Calculated properties

| compound | system | functional | remark | result |
|---|---|---|---|---|
| reaction Al(dmap)(CH3)* → Al(dmap)* + CH3* on Al-terminated Ni2Al3(10-11) | dmap: 1-dimethylamino-2-propoxide | RPBE//rev-vdW-DF2 | this method puts whole depositions too far uphill | reaction energy with each species adsorbed separately -0.12 eV |
| hydrogen-passivated Ge(100)-2×1 surface with one hydrogen atom on each dimer atom | etch step (*Ge)GeH3 + *Ge-H → *Ge + *Ge + GeH4(g) (GeH4 leaving, with a neighbour's H; once the site has reacted with 2 H2), 1.28 nm² surface cell | rev-vdW-DF2//r2SCAN+rVV10 | r2SCAN+rVV10 missed its lab check on desorption; may include the relief of strain in an etched pit | reaction energy E$_{rxn}$ with the separated products as the final state 0.93 eV; E$_{des}$ of the gaseous product 0.26 eV |